DFT results

PET-MAD, harmonic, on a structure that the potential relaxed and DFT didn't gives triclinic niobium germanide (NbGe3) [#2] a wavenumber of the lowest-lying q = 0 optical phonon computed with an ML potential (negative for an unstable mode) of 19 cm-1, a highest zone-centre mode wavenumber from an ML force field neglecting LO/TO splitting of 284 cm-1, a MLIP-predicted frequency of the softest cell-doubling mode (negative for an unstable mode) of 8 cm-1, a MLIP minimum phonon frequency ω_min (negative if imaginary, otherwise 0) of 0 cm-1, an upper limit of the phonon spectrum predicted by an ML potential of 284 cm-1 and a mean phonon frequency ⟨ω⟩ (MLIP) of 174 cm-1.

PET-MAD, harmonic, on a structure that the potential relaxed and DFT didn't gives monoclinic Sr2Zn2SiN4 [#15] a wavenumber of the lowest-lying q = 0 optical phonon computed with an ML potential (negative for an unstable mode) of 63 cm-1, a highest zone-centre mode wavenumber from an ML force field neglecting LO/TO splitting of 887 cm-1, a MLIP-predicted frequency of the softest cell-doubling mode (negative for an unstable mode) of 42 cm-1, a MLIP minimum phonon frequency ω_min (negative if imaginary, otherwise 0) of 0 cm-1, an upper limit of the phonon spectrum predicted by an ML potential of 899 cm-1 and a mean phonon frequency ⟨ω⟩ (MLIP) of 340 cm-1.

PET-MAD, harmonic, on a structure that the potential relaxed and DFT didn't predicts that LaTaCuSi [Cmcm] has a wavenumber of the lowest-lying q = 0 optical phonon computed with an ML potential (negative for an unstable mode) of 71 cm-1, a highest zone-centre mode wavenumber from an ML force field neglecting LO/TO splitting of 307 cm-1, a MLIP-predicted frequency of the softest cell-doubling mode (negative for an unstable mode) of 27 cm-1, a MLIP minimum phonon frequency ω_min (negative if imaginary, otherwise 0) of 0 cm-1, an upper limit of the phonon spectrum predicted by an ML potential of 307 cm-1 and a mean phonon frequency ⟨ω⟩ (MLIP) of 150 cm-1.

PET-MAD, harmonic, on a structure that the potential relaxed and DFT didn't predicts that monoclinic zinc molybdenum oxide (Zn2MoO5) [#12] has a wavenumber of the lowest-lying q = 0 optical phonon computed with an ML potential (negative for an unstable mode) of 49 cm-1, a highest zone-centre mode wavenumber from an ML force field neglecting LO/TO splitting of 913 cm-1, a MLIP-predicted frequency of the softest cell-doubling mode (negative for an unstable mode) of 29 cm-1, a MLIP minimum phonon frequency ω_min (negative if imaginary, otherwise 0) of 0 cm-1, an upper limit of the phonon spectrum predicted by an ML potential of 962 cm-1 and a mean phonon frequency ⟨ω⟩ (MLIP) of 340 cm-1.

a learned potential, harmonic, on a structure that the potential relaxed and DFT didn't predicts that La2PtGe2 [I41md] has a wavenumber of the lowest-lying q = 0 optical phonon computed with an ML potential (negative for an unstable mode) of 20 cm-1, a highest zone-centre mode wavenumber from an ML force field neglecting LO/TO splitting of 243 cm-1, a MLIP-predicted frequency of the softest cell-doubling mode (negative for an unstable mode) of -14 cm-1, a MLIP minimum phonon frequency ω_min (negative if imaginary, otherwise 0) of -14 cm-1 and an upper limit of the phonon spectrum predicted by an ML potential of 243 cm-1.

PET-MAD, harmonic, on a structure that the potential relaxed and DFT didn't gives orthorhombic lanthanum zirconium nitride (LaZr3N5) [#63] a wavenumber of the lowest-lying q = 0 optical phonon computed with an ML potential (negative for an unstable mode) of 71 cm-1, a highest zone-centre mode wavenumber from an ML force field neglecting LO/TO splitting of 712 cm-1, a MLIP-predicted frequency of the softest cell-doubling mode (negative for an unstable mode) of 44 cm-1, a MLIP minimum phonon frequency ω_min (negative if imaginary, otherwise 0) of 0 cm-1, an upper limit of the phonon spectrum predicted by an ML potential of 723 cm-1 and a mean phonon frequency ⟨ω⟩ (MLIP) of 331 cm-1.

PET-OMat, harmonic, on a structure that the potential relaxed and DFT didn't gives tetragonal strontium vanadium oxide (Sr3VO5) [#130] a wavenumber of the lowest-lying q = 0 optical phonon computed with an ML potential (negative for an unstable mode) of 42 cm-1, a highest zone-centre mode wavenumber from an ML force field neglecting LO/TO splitting of 794 cm-1, a MLIP-predicted frequency of the softest cell-doubling mode (negative for an unstable mode) of 37 cm-1, a MLIP minimum phonon frequency ω_min (negative if imaginary, otherwise 0) of 0 cm-1, an upper limit of the phonon spectrum predicted by an ML potential of 794 cm-1 and a mean phonon frequency ⟨ω⟩ (MLIP) of 267 cm-1.

PET-MAD, harmonic, on a structure that the potential relaxed and DFT didn't gives orthorhombic strontium zirconium vanadium nitride (SrZr2VN5) [#62] a wavenumber of the lowest-lying q = 0 optical phonon computed with an ML potential (negative for an unstable mode) of 61 cm-1, a highest zone-centre mode wavenumber from an ML force field neglecting LO/TO splitting of 876 cm-1, a MLIP-predicted frequency of the softest cell-doubling mode (negative for an unstable mode) of 42 cm-1, a MLIP minimum phonon frequency ω_min (negative if imaginary, otherwise 0) of 0 cm-1, an upper limit of the phonon spectrum predicted by an ML potential of 899 cm-1 and a mean phonon frequency ⟨ω⟩ (MLIP) of 367 cm-1.